interstitial O in the near-interface region of the Al2O3/GaN(0001) system, 0.0 Å into the GaN from interface 2, the N face, (000-1), of GaN against Al2O3, bonded to 3 Ga at charge +2, bonded to 3 Al at charge -2 by DFT (r2SCAN) (remark: one site in one model; includes a wider rearrangement of the stack; the defect moves or rebonds away from this site; its depth differs with its charge; the same calculation in HSE06 missed its lab check) => thermodynamic charge transition level ε(+2/0) referenced to the GaN valence band maximum 0.83 eV
vacancy on the Ga site near the interface of HfO2 and GaN (0001), 4.2 Å into GaN from interface 2, N-face GaN (000-1) / HfO2, 4-fold N coordination by DFT (r2SCAN) (remark: one site in one model; the same calculation in HSE06 missed its lab check) => thermodynamic charge transition level ε(-1/-2) referenced to the GaN valence band maximum 1.13 eV, thermodynamic charge transition level ε(-2/-3) referenced to the GaN valence band maximum 1.54 eV
missing nitrogen atom near the interface of Al0.5Ga0.5N coherently grown on GaN(0001), GaN (0001) Ga-face against Al0.5Ga0.5N, interface 1, 3.5 Å into Al0.5Ga0.5N, site bonded to 2 Al + 2 Ga by HISS (remark: one site in one model; the same calculation in HSE06 missed its lab check) => thermodynamic charge transition level ε(+3/+1) referenced to the GaN valence band maximum 1.08 eV, thermodynamic charge transition level ε(+1/0) referenced to the GaN valence band maximum 3.83 eV
F-decorated N vacancy near the interface of Al0.25Ga0.75N grown pseudomorphically on GaN(0001), 1.6 Å into the Al0.25Ga0.75N from interface 2, the N face, (000-1), of GaN against Al0.25Ga0.75N by DFT (r2SCAN) (remark: one site in one model; the same calculation in HSE06 missed its lab check) => thermodynamic charge transition level ε(+2/0) referenced to the GaN valence band maximum 1.96 eV
vacancy on the Ga site near the interface of Al2SiO5 and GaN (0001), 4.1 Å into GaN from interface 2, N-face GaN (000-1) / Al2SiO5, 4-fold N coordination by hybrid DFT (HSE06) (remark: one site in one model; a metastable level; the defect moves or rebonds away from this site; not converged with the cell's size; this method missed its lab check) => thermodynamic charge transition level ε(+3/+1) referenced to the GaN valence band maximum 1.20 eV, thermodynamic charge transition level ε(+2/+1) referenced to the GaN valence band maximum 1.35 eV, conduction band minimum of GaN minus the (+2/+1) charge transition level 1.86 eV, +2/+1 CTL referenced to the VBM of amorphous Al2SiO5 2.30 eV, (+2/+1) charge transition level below the CBM of amorphous Al2SiO5 3.41 eV
Ga dangling bond with N_3 back-bonding and an added S, near the SiO2/GaN interface on the polar faces, SiO2/GaN interface 1, gallium-polar (0001) orientation of the GaN, 0.7 Å into the GaN by TASK (remark: one site in one model; a metastable level in HSE06; a lower structure may be missing; the passivant also bonds to other atoms; the same calculation in HSE06 missed its lab check) => thermodynamic charge transition level ε(+1/0) referenced to the GaN valence band maximum 1.51 eV, thermodynamic charge transition level ε(0/-1) referenced to the GaN valence band maximum 0.94 eV
C_N near the Si3N4/GaN polar-face interfaces, Si3N4/GaN interface 1, gallium-polar (0001) orientation of the GaN, 1.4 Å into the GaN by TASK (remark: one site in one model; the same calculation in HSE06 missed its lab check) => thermodynamic charge transition level ε(+1/0) referenced to the GaN valence band maximum 0.09 eV, thermodynamic charge transition level ε(0/-1) referenced to the GaN valence band maximum 0.64 eV